{"formula": "near-interface V_Si at SiO2/4H-SiC(1-100)", "case": "in 4H-SiC at 1.1 Å from interface 2, a (3C, 1O)-coordinated site", "xc": "HSE06", "remark": "one site in one model; a metastable level; includes a wider rearrangement of the stack; its rebonding leaves an atom further out short of a bond; a broken-symmetry spin state; this method missed its lab check", "vertical level above valence band of 4H-SiC (charge -1 to -2) [eV]": 2.62, "relaxation energy after the vertical transition (charge -1 to -2) [eV]": 0.35, "vertical level above valence band of 4H-SiC (charge -2 to -1) [eV]": 1.80, "relaxation energy after the vertical transition (charge -2 to -1) [eV]": 0.47, "mass-weighted displacement ΔQ between the charge states (-1/-2) [amu^½ Å]": 1.2}